Simulation summary

According to r2SCAN+rVV10, cubic Sr3SnO(100) on top of orthorhombic GeSe(001) has a closest atomic contact across the interface of 1.93 Å and an interface dipole barrier of -1.71 eV.
At the r2SCAN+rVV10 level, fcc Ag(110) on top of orthorhombic Ca3SiO(100) (remark: this method failed a lab check: work of separation) shows an ideal work of separation of 1.55 J/m².
At the r2SCAN+rVV10 with HSE06 band edges level, a film of perovskite LaRhO3(110) on hexagonal MoSe2(0001) shows a valence-band offset (LaRhO3 minus MoSe2) of 0.0813 eV and a conduction-band offset (LaRhO3 minus MoSe2) of 0.826 eV.
According to r2SCAN+rVV10, cubic antiperovskite Ca3PN(110) on top of tetragonal Na2HgO2(110) has an ideal work of separation of 0.856 J/m², a closest atomic contact across the interface of 2.27 Å and an interface dipole barrier of -0.657 eV.
At the DFT (r2SCAN) level, Hf3Fe on top of a-Al2O3 (remark: a learned potential made the glass) shows a work function of the separated electrode of 3.48 eV and an unrelaxed work of adhesion of 3.40 J/m².
According to r2SCAN+rVV10 with HSE06 band edges, P-3m1 HfS2(0001) on P212121 BaGeO3(001) has a valence-band offset (HfS2 minus BaGeO3) of 0.00423 eV and a conduction-band offset (HfS2 minus BaGeO3) of -3.65 eV.
At the r2SCAN+rVV10 with HSE06 band edges level, a film of orthorhombic P(010) on cubic GaN(110) shows a valence-band offset (P minus GaN) of 3.40 eV and a conduction-band offset (P minus GaN) of 0.789 eV.
According to r2SCAN+rVV10, a bilayer with phosphorene on top of WSTe has a binding energy between the layers of 18.8 meV Å⁻², an interlayer separation of 3.72 Å and an interfacial dipole step ΔV of 0.152 eV.